| formula | symmetry | system | functional | result |
|---|---|---|---|---|
| NaTl3Se4 | P4/mcc | - | r²SCAN+rVV10 | shear modulus 14 GPa; Young's modulus 36 GPa |
| cyanogen (C2N2) | Pa-3 | - | r²SCAN+rVV10, averaged at 300 K | mean hole mass 5.26 mₑ |
| InRe4C14O14I3 | P-1 | H at an interstitial site (H_{i}) | the study of a defect (r²SCAN+rVV10, against HSE06's band edges) | defect's formation energy in mid-gap, under the growth that favours it 1.85 eV |
| BiSiTe3 | P-31m | (0001) surface | r²SCAN+rVV10 | surface energy 0.13 J/m² |